Calculated properties

When an In atom (bonded to 6 O at 2.08 to 2.33 Å) in In2O3 in the amorphous phase (pristine, quenched model 6) is calculated with LAK on r2SCAN geometries (remark: such values missed their lab check, which had only other elements; a learned potential made the glass), the ¹¹⁵In NMR quadrupolar coupling parameter C_Q is -197 MHz.

We ran LAK on r2SCAN geometries on an In atom (bonded to 6 O at 2.12 to 2.33 Å) in a-InGaO (In:Ga = 2:1) (pristine, quenched model 4) (remark: such values missed their lab check, which had only other elements; a learned potential made the glass) and found that its ¹¹⁵In NMR quadrupolar coupling parameter C_Q is -132 MHz.